{"formula": "a-InGaZnO4 (cooling rate 270 K/ps)", "case": "Ga atom (bonded to 5 O; 3.77 Å from the defect) at an O vacancy holding two H (charge 0; as two H on metals; the missing O was bonded to 3 Zn; nearest metals Zn at 1.6 Å, Zn at 2.1 Å, Zn at 2.3 Å, Zn at 3.1 Å and In at 3.7 Å)", "xc": "r2SCAN", "remark": "not checked against measurements; a learned potential made the glass; with the core hole its sign may differ", "initial-state Ga 1s binding energy relative to the average for gallium in the defect-free film [eV]": 0.14, "initial-state ΔBE(Ga 1s) vs. the same atom without the defect [eV]": -0.04}